When monoclinic NbTaPtS4Se2 (Cm, #8) is calculated with r²SCAN+rVV10 (remark: doubtful: it includes the strain energy of another functional's geometry), the PtNb2S4Se2–PtTa2S4Se2 mixing energy (C2/m endmembers as reference) is -0.349 meV per atom.